PBE gives a substitutional Ti impurity at the Nb site in K2TaNbO6 [R3m] (1 in 4) a theoretical widest gap near the Fermi level of 2.106 eV and a theoretical gap between filled and empty levels of 0.000 eV. When undoped KTa0.5Nb0.5O3 (alloy) is measured, the band gap is 3.6 eV.